Computed values

r2SCAN+rVV10 run on simple cubic Bi, (111)-oriented surface, outermost layer a half layer of Bi, subsurface Bi finished: outer atoms move out from slab middle (Bi) = -0.10 Å